DFT results

Formula	Space group	System	Theory	Remark	Result
bulk 2H-WSe₂	-	migration of the H interstitial, 1+ charge state	HSE06	-	2D migration barrier in the (0 0 1) plane 1.05 eV
ZnTe	-	O migration by the interstitial mechanism, zinc-blende, charge 0	CCSD(T) embedded in RPA+	this method missed its lab check	migration energy E_m for 3D transport 1.00 eV
3C-SiC	-	migration of the Zn interstitial, 2+ charge state	RPA+ on HSE06's orbitals	this method missed its lab check	migration energy E_m for 3D transport 1.91 eV
β-Ga₂O₃	-	migration of the In interstitial, 3+ charge state	r2SCAN	In r2SCAN a form with the displaced host atom further from the guest, or the host further rearranged, lies up to 0.2 eV below the lowest compact form	E_m along [0 1 0] 0.99 eV; (1 0 0) in-plane migration barrier (upper bound) 1.23 eV; upper bound on the 3D migration barrier 1.61 eV
zinc blende GaAs	-	migration of the P interstitial, 1+ charge state	r2SCAN	-	migration energy E_m for 3D transport 0.65 eV
Ti₂CN	P4/mmm, #123	migration of the N vacancy, path: the easiest	r2SCAN on a learned potential's paths	-	activation barrier for hopping 4.09 eV
orthorhombic LaInO₃	Pnma, #62	migration of the La vacancy, ion charge: 3, path: the easiest	r2SCAN on a learned potential's paths	-	activation barrier for hopping 3.02 eV
zinc blende AlAs	-	migration of the H interstitial, 1+ charge state	HSE06	-	migration barrier for 3D percolation 0.55 eV